| Formula | Space group | Theory | Result | experimental value |
|---|---|---|---|---|
| Ba2CaSi4B2O14 | I-42m | derived from r2SCAN and from diffusion Monte Carlo on cohesion (with LDA's fixed nodes) | cohesive energy per volume by diffusion Monte Carlo 0.485 eV/Å³ | - |
| B1 titanium(IV) carbide | - | r2SCAN meta-GGA | shear modulus 193 GPa; Young's modulus 466 GPa | shear modulus 192.9 GPa (isotropic average), Young's modulus 451 GPa (fcc) |